First-principles data

RbLi2BiBr5Cl [P1] / r2SCAN / highest zone-centre vibration of the computed cell 259.4 cm⁻¹ / energy of mixing from RbLi2BiCl6 and RbLi2BiBr6 in the R-3 structure 0.038 meV/atom
CsKLi2Se2 [P4mm] / PBEsol / formation energy -1.21 eV per atom
CdFr2H4 [I4/mmm] / r2SCAN / calculated smallest direct gap 2.163 eV
BaGa3Rh [I4mm] / TM / volume 20.9 Å³ per atom
CdO3Zn2 [P63mc] / r2SCAN / formation energy -1.44 eV per atom
AlO6Pb2Ta [Pmm2] / HISS / calculated smallest direct gap 3.306 eV / hole mass (harmonic mean over directions) 0.491 m_e
Fe2TaZr [P4/mmm], on the lattice of ZrTaRu2 / PBEsol / magnetic moment 0.28 μB per atom
F7LuRbY [Amm2], on the lattice of CsYLuF7 / r2SCAN / lowest optical phonon at the zone centre (negative if imaginary) 48.10 cm⁻¹ / mean electronic relative permittivity 2.110 / long-wavelength refractive index (mean over directions) 1.452
GeNb2O8Sr [C2/m], -3% biaxial strain in the (001) plane, other dimensions held / LAK / calculated band gap 4.61 eV
CuPd5Ti2 [I4/mmm], -3.6% biaxial strain in the (001) plane / TASK / magnetic moment 0.16 μB per atom
LiInS2 [I41/amd] / PBEsol / static dielectric constant 34.4
Ti2Ru3In [P4/mmm] / PBEsol / lowest optical phonon at the zone centre (negative if imaginary) 104.0 cm⁻¹ / resistivity from phonons at 300 K (in the basal plane) 12.67 μΩ cm / resistivity from phonons at 300 K (along c) 16.37 μΩ cm / electron-phonon coupling constant λ 0.251 / electrons' mean free path at 300 K 11.66 nm